Computed values

Task: estimate the transition-state theory on optB88-vdW//r2SCAN+rVV10 result for the reaction MoCl4* + H2 → MoHCl3* + HCl on TiN(111), with a full layer of O in the places of the next N, and H on one O in three, carrying the product of O-H* + MoCl5 → O-MoCl4* + HCl (0.93 nm² cell, gas at 10 Pa) (remark: not checked against measurements; a higher saddle may lie on the way; an unconfirmed saddle; from a constrained structure, not a true saddle; the precursor's own reaction is doubtful).
Answer: log10 of the reaction probability per surface collision at 250 °C -11.9

Q: What does transition-state theory with Eckart tunneling on ωB97M-V//ωB97X-D3(BJ) give for the oxidative addition reaction Ni(CO)3 + Si2H6 → Ni(SiH3)2(CO)3 in the gas phase (remark: this method missed its lab check on rates; may be far slower at low pressure)?
A: The log10 of the ratio of reaction rate to collision rate at 100 °C in the high-pressure limit is -6.6, the log10 of the ratio of reaction rate to collision rate at 200 °C in the high-pressure limit is -6.2, the log10 of the ratio of reaction rate to collision rate at 300 °C in the high-pressure limit is -5.9 and the log10 of the ratio of reaction rate to collision rate at 400 °C in the high-pressure limit is -5.6.

Q: What does transition-state theory with Eckart tunneling on ωB97M-V//ωB97X-D3(BJ) give for the gas-phase reaction Al(CH3)3 + Si(NH2)4 → Al(CH3)2(NH2) + Si(CH3)(NH2)3 (second reactant: a molecular model of an amino group; surface modeled: silicon nitride) (remark: not checked against measurements)?
A: The log10 of the ratio of reaction rate to collision rate at 100 °C in the high-pressure limit is -11.2, the log10 of the ratio of reaction rate to collision rate at 200 °C in the high-pressure limit is -10.2, the log10 of the ratio of reaction rate to collision rate at 300 °C in the high-pressure limit is -9.5 and the log10 of the ratio of reaction rate to collision rate at 400 °C in the high-pressure limit is -9.0.

Q: What does transition-state theory with Eckart tunneling on ωB97M-V//ωB97X-D3(BJ) give for the gas-phase reaction HfCpCl3 + Si(OOH)(OSiH3)3 → Hf(OOSi(OSiH3)3)Cl3 + CpH (second reactant: a molecular model of a hydroperoxide; surface modeled: silica) (remark: not checked against measurements; another of the model's groups binds in the highest saddle, which may lie too low; part of the path wasn't followed, so the barrier may be higher)?
A: The log10 of the ratio of reaction rate to collision rate at 100 °C in the high-pressure limit is -14.9, the log10 of the ratio of reaction rate to collision rate at 200 °C in the high-pressure limit is -13.6, the log10 of the ratio of reaction rate to collision rate at 300 °C in the high-pressure limit is -12.7 and the log10 of the ratio of reaction rate to collision rate at 400 °C in the high-pressure limit is -12.1.

Task: estimate the transition-state theory with Eckart tunneling on ωB97M-V//ωB97X-D3(BJ) result for the gas-phase protolysis Pt(MeCp)(CH3)3 + HN(CH3)2 → Pt(N(CH3)2)(MeCp)(CH3)2 + CH4 (remark: this method missed its lab check on rates).
Answer: log10 of the ratio of reaction rate to collision rate at 100 °C in the high-pressure limit -32.1, log10 of the ratio of reaction rate to collision rate at 200 °C in the high-pressure limit -26.8, log10 of the ratio of reaction rate to collision rate at 300 °C in the high-pressure limit -23.2 and log10 of the ratio of reaction rate to collision rate at 400 °C in the high-pressure limit -20.6

Q: What does transition-state theory on optB88-vdW//r2SCAN+rVV10 give for the reaction O-H* + HfCp2Cl2 → O-Hf(C5H5)2Cl* + HCl (HfCp2Cl2 = dichlorobis(cyclopentadienyl)hafnium) on amorphous Al2O3 with 7.2 OH per nm² (1.11 nm² cell, gas at 10 Pa) (remark: r2SCAN+rVV10 missed its lab check on sticking probabilities; no saddle was found; one patch of a glass that a learned potential made; the slab has a lower form; with estimated vibrations)?
A: The log10 of the reaction probability per surface collision at 250 °C is 0.0.

Task: estimate the transition-state theory on r2SCAN+rVV10 result for the reaction Mo(PhEt)2 → Mo(PhEt)* + PhEt (Mo(PhEt)2 = bis(ethylbenzene)molybdenum) on AlN(0001) with 0.75 ML NH2 + 0.25 ML NH3 on the surface Al atoms (1.00 nm² cell, gas at 10 Pa) (remark: this method missed its lab check on sticking probabilities; a lower path may exist; a structure isn't fully relaxed; from a constrained structure, not a true saddle; the polar slab has an unscreened field; with estimated vibrations).
Answer: log10 of the reaction probability per surface collision at 250 °C -13.3

Q: What does transition-state theory with Eckart tunneling on ωB97M-V//ωB97X-D3(BJ) give for the gas-phase addition MoO2Br2 + SiH4 → MoH(O)(SiH3O)Br2 (remark: not checked against measurements; may be far slower at low pressure)?
A: The log10 of the ratio of reaction rate to collision rate at 100 °C in the high-pressure limit is -16.6, the log10 of the ratio of reaction rate to collision rate at 200 °C in the high-pressure limit is -13.9, the log10 of the ratio of reaction rate to collision rate at 300 °C in the high-pressure limit is -12.2 and the log10 of the ratio of reaction rate to collision rate at 400 °C in the high-pressure limit is -11.0.

Task: estimate the transition-state theory with Eckart tunneling on ωB97M-V//ωB97X-D3(BJ) result for the gas-phase abstraction SiH2Cl2 + O → SiHCl2 + OH.
Answer: log10 of the ratio of reaction rate to collision rate at 100 °C in the high-pressure limit -2.9, log10 of the ratio of reaction rate to collision rate at 200 °C in the high-pressure limit -2.8, log10 of the ratio of reaction rate to collision rate at 300 °C in the high-pressure limit -2.7 and log10 of the ratio of reaction rate to collision rate at 400 °C in the high-pressure limit -2.6

Task: estimate the transition-state theory on HSE06-D3(BJ)//r2SCAN+rVV10 result for the reaction O-H* + Hf(NMe2)4 → O-Hf(NMe2)3* + HNMe2 (Hf(NMe2)4 = tetrakis(dimethylamido)hafnium) on amorphous Ta2O5 film surface with an areal OH density of 4.7/nm² (1.27 nm² cell, gas at 10 Pa) (remark: r2SCAN+rVV10 missed its lab check on sticking probabilities; an upper limit; no saddle was found; one patch of a glass that a learned potential made; the slab has a lower form; with estimated vibrations).
Answer: log10 of the reaction probability per surface collision at 250 °C 0.0

Task: estimate the transition-state theory on optB88-vdW//r2SCAN+rVV10 result for the reaction C6H17N2Si* + H2O → SiMe2(NMe2)2 + OH* at a full inhibitor layer of bis(dimethylamino)dimethylsilane (bound by SiMe2(NMe2)2 → SiC6H17N2* + ½ H2; 2.0 per nm²) on Mo(110) (clean surface) (1.54 nm² cell, gas at 10 Pa) (remark: r2SCAN+rVV10 missed its lab check on layers' densities and losses).
Answer: log10 of the reaction probability per surface collision at 250 °C -6.7

Q: What does transition-state theory on rev-vdW-DF2//r2SCAN+rVV10 give for the reaction HfCpCl3 → Hf(C5H5)Cl2* + Cl* (HfCpCl3 = trichloro(cyclopentadienyl)hafnium) on bare C54 TiSi2(001) surface (1.57 nm² cell, gas at 10 Pa) (remark: this method missed its lab check on sticking probabilities; an upper limit; no saddle was found; the slab has a lower form)?
A: The log10 of the reaction probability per surface collision at 250 °C is 0.0.